We ran r2SCAN+rVV10 on Sc2Se2S [Immm, #71] and found that its magnetization M is 0.00 Bohr magnetons per atom.
We ran HSE06 on enargite Cu3AsS4 and found that its magnetization M is 0.00 Bohr magnetons per atom.
We ran r2SCAN+rVV10 on RhPtSBr5 [P-1, #2] and found that its magnetization M is 0.00 Bohr magnetons per atom.
We ran r2SCAN+U on FeMgGd2O6 [R-3, #148] and found that its magnetization M is 1.60 Bohr magnetons per atom.